Simulation summary

We ran binary-encounter-Bethe (BEB) theory on G0W0 levels//ωB97X-D3(BJ) on gaseous Pd(OH)(hfac) (name: (hexafluoroacetylacetonato)(hydroxo)palladium) (remark: not checked against measurements) and found that its electron-impact TICS at 70 eV is 24.5 Å², its electron-impact TICS at 100 eV is 25.7 Å², its electron-impact TICS at 200 eV is 22.8 Å², its electron-impact TICS at 500 eV is 14.7 Å² and its electron-impact TICS at 1000 eV is 9.30 Å².